Computed values

DFT-PBEsol predicts that CdK2SiTe4 [I-42m, no. 121] (+1.2% [110]/[001] shear strain) has a lowest optical phonon at the zone centre (negative if imaginary) of 39.98 cm⁻¹.
MACE-MPA-0 (machine-learned potential) predicts that MnNb3Ta2 [R-3m, no. 166] has a lowest optical phonon at the zone centre (negative if imaginary) of 99.48 cm⁻¹.